monoclinic-phase ZrO₂ (P21/c) with 1.56% of anion sites occupied by N and 1.56% by F (stress-free, Zr32O62NF cell) was studied in DFT (PBEsol) (remark: not checked against measurements), where its total energy relative to the ferroelectric orthorhombic phase (Pca21) equals -54.6 meV per formula unit.
Within HSE06 on r2SCAN+rVV10 geometries, monoclinic ZrO₂, space group P21/c, with Ge on 3.12% and Ti on 3.12% of cation sites (stress-free, one quasi-random Zr30GeTiO64 cell) (remark: not checked against measurements) is found to have a total energy relative to the ferroelectric orthorhombic phase (Pca21) of -59.7 meV per formula unit.
Within r2SCAN+rVV10, germanium and tin co-doped ZrO₂, antipolar orthorhombic phase (Pbca), at 6.25% and 6.25% of cation sites, respectively (stress-free, one quasi-random Zr28Ge2Sn2O64 cell) (remark: not checked against measurements) is found to have a total energy relative to the ferroelectric orthorhombic phase (Pca21) of 22.3 meV per formula unit.
Within HSE06 on r2SCAN+rVV10 geometries, orthorhombic HfO₂ (Pbcn, nonpolar) doped with 6.25 cation% Gd and 3.12 anion% F (stress-free, one quasi-random Hf30Gd2O62F2 cell) (remark: not checked against measurements) is found to have a total energy relative to the ferroelectric orthorhombic phase (Pca21) of 11.6 meV per formula unit.
monoclinic ZrO₂, space group P21/c, with Mg on 3.12% and W on 3.12% of cation sites (stress-free, one quasi-random Zr30MgWO64 cell) was studied in DFT (r2SCAN) (remark: not checked against measurements), where its total energy relative to the ferroelectric orthorhombic phase (Pca21) equals -48.2 meV per formula unit.
ZrO₂ (monoclinic, P21/c) with an S anion-site fraction of 1.56% (stress-free, Zr32O63S cell) was studied in DFT (PBEsol) (remark: not checked against measurements), where its total energy relative to the ferroelectric orthorhombic phase (Pca21) equals -53.6 meV per formula unit.
Within HSE06 on r2SCAN+rVV10 geometries, Y-substituted HfO₂ in the tetragonal P42/nmc structure (6.25% of cation sites, filled layer by layer in adjacent planes normal to the polar phase's c axis) with charge-balancing vacancies on 1.56% of the O sublattice (stress-free, Hf30Y2O63 cell) (remark: the same calculation in r2SCAN+rVV10 missed its lab check) is found to have a total energy relative to the ferroelectric orthorhombic phase (Pca21) of 36.7 meV per formula unit.
Within DFT (PBEsol), monoclinic-phase ZrO₂ (P21/c) with 1.56% of anion sites occupied by N and 1.56% by Cl (stress-free, Zr32O62NCl cell) (remark: not checked against measurements) is found to have a total energy relative to the ferroelectric orthorhombic phase (Pca21) of -55.2 meV per formula unit.
Within DFT (PBEsol), Ho-doped tetragonal (P42/nmc) Hf₀.₅Zr₀.₅O₂ with Ho on 18.8% of cation sites and compensating vacancies on 4.69% of O sites (stress-free, one quasi-random Hf13Zr13Ho6O61 cell) (remark: the same calculation in r2SCAN+rVV10 missed its lab check; the polar phase is strongly distorted; a more distorted form of the stress-free polar phase is lower; the tetragonal cell is distorted, and is tetragonal only on average; nearer to cubic than to tetragonal) is found to have a total energy relative to the ferroelectric orthorhombic phase (Pca21) of -65.6 meV per formula unit.
Within r2SCAN+rVV10, barium and tungsten co-doped ZrO₂, antipolar orthorhombic phase (Pbca), at 6.25% and 6.25% of cation sites, respectively (stress-free, one quasi-random Zr28Ba2W2O64 cell) (remark: not checked against measurements) is found to have a total energy relative to the ferroelectric orthorhombic phase (Pca21) of -9.8 meV per formula unit.
Tm-doped monoclinic ZrO₂ (P21/c) with Tm on 6.25% of cation sites and charge-compensating vacancies on 1.56% of O sites (stress-free, one quasi-random Zr30Tm2O63 cell) was studied in r2SCAN+rVV10 (remark: not checked against measurements), where its total energy relative to the ferroelectric orthorhombic phase (Pca21) equals -27.4 meV per formula unit.
calcium and tantalum co-doped Hf₀.₅Zr₀.₅O₂, antipolar orthorhombic phase (Pbca), at 3.12% and 6.25% of cation sites, respectively (stress-free, one quasi-random Zr15Hf14Ta2CaO64 cell) was studied in r2SCAN+rVV10 (remark: not checked against measurements), where its total energy relative to the ferroelectric orthorhombic phase (Pca21) equals -17.4 meV per formula unit.
monoclinic HfO₂, space group P21/c, with Mg on 3.12% and W on 3.12% of cation sites (stress-free, one quasi-random Hf30MgWO64 cell) was studied in DFT (r2SCAN) (remark: not checked against measurements), where its total energy relative to the ferroelectric orthorhombic phase (Pca21) equals -59.4 meV per formula unit.
Within DFT-LDA, antipolar orthorhombic (Pbca) Hf0.5Zr0.5O2 with S on 6.25% of the anion sites (stress-free, one quasi-random Hf16Zr16O60S4 cell) (remark: not checked against measurements) is found to have a total energy relative to the ferroelectric orthorhombic phase (Pca21) of -14.7 meV per formula unit.
(Mg,Ta)-codoped HfO₂ in the non-polar Pbcn phase, with Mg on 3.12% and Ta on 6.25% of cation sites (stress-free, one quasi-random Hf29Ta2MgO64 cell) was studied in DFT-LDA (remark: not checked against measurements), where its total energy relative to the ferroelectric orthorhombic phase (Pca21) equals 109.7 meV per formula unit.
Within DFT (PBEsol), non-polar orthorhombic (Pbcn) HfO2 with Al on 12.5% of the cation sites and Mo on 6.25% of the cation sites (stress-free, one quasi-random Hf26Al4Mo2O64 cell) (remark: not checked against measurements) is found to have a total energy relative to the ferroelectric orthorhombic phase (Pca21) of -16.4 meV per formula unit.
Within HSE06 on r2SCAN+rVV10 geometries, (Sc,Mo)-codoped HfO₂ in the non-polar Pbcn phase, with Sc on 12.5% and Mo on 6.25% of cation sites (stress-free, one quasi-random Hf26Sc4Mo2O64 cell) (remark: not checked against measurements) is found to have a total energy relative to the ferroelectric orthorhombic phase (Pca21) of -32.9 meV per formula unit.
aluminum and molybdenum co-doped Hf₀.₅Zr₀.₅O₂, antipolar orthorhombic phase (Pbca), at 12.5% and 6.25% of cation sites, respectively (stress-free, one quasi-random Hf13Zr13Al4Mo2O64 cell) was studied in DFT (r2SCAN) (remark: not checked against measurements), where its total energy relative to the ferroelectric orthorhombic phase (Pca21) equals 41.8 meV per formula unit.
antipolar orthorhombic (Pbca) Hf0.5Zr0.5O2 with La on 6.25% of the cation sites, Ce on 3.12% of the cation sites and compensating vacancies on 1.56% of the O sites (stress-free, one quasi-random Zr15Hf14La2CeO63 cell) was studied in DFT (PBEsol) (remark: not checked against measurements), where its total energy relative to the ferroelectric orthorhombic phase (Pca21) equals -4.8 meV per formula unit.
orthorhombic antipolar Hf₀.₇₅Zr₀.₂₅O₂ (space group No. 61, Pbca) containing strontium on 3.12% of its cation sites and charge-balancing oxygen vacancies on 1.56% of its O sites (stress-free, one quasi-random Hf23Zr8SrO63 cell) was studied in r2SCAN+rVV10 (remark: not checked against measurements), where its total energy relative to the ferroelectric orthorhombic phase (Pca21) equals -19.7 meV per formula unit.
Within DFT (r2SCAN), antipolar orthorhombic (Pbca) Hf0.5Zr0.5O2 with Na on 6.25% of the cation sites and compensating vacancies on 4.69% of the O sites (stress-free, one quasi-random Hf15Zr15Na2O61 cell) (remark: not checked against measurements) is found to have a total energy relative to the ferroelectric orthorhombic phase (Pca21) of -24.5 meV per formula unit.
Within DFT (r2SCAN), orthorhombic antipolar HfO₂ (space group No. 61, Pbca) containing potassium on 6.25% of its cation sites and charge-balancing oxygen vacancies on 4.69% of its O sites (stress-free, one quasi-random Hf30K2O61 cell) (remark: not checked against measurements; the polar phase is strongly distorted) is found to have a total energy relative to the ferroelectric orthorhombic phase (Pca21) of -29.3 meV per formula unit.